Computed values

When V on Ge's site at the intrinsic stacking fault on (111) in Ge (Fd-3m) (charge +1) is calculated with r²SCAN (VASP) (remark: the charge may not stay on the guest), the m_V at the fault-plane nearest site is 2.12 Bohr magnetons and the local magnetic moment on V in the bulk-like region away from the fault is 2.11 Bohr magnetons.